Computed values

According to r2SCAN+rVV10, the etch step (*Si)2(*SiF)SiF → the surface without it + SiF2(g) (SiF2 leaving, with its neighbour's F; biaxially strained by -2%) on fluorine-passivated Si(100)-2×1 surface with one fluorine atom on each dimer atom (simulation box with 1.14 nm² in-plane area) (remark: the saddle covers only part of the step; so low a frequency is only rough) has a lower bound on the transition state's imaginary frequency of 186 cm-1.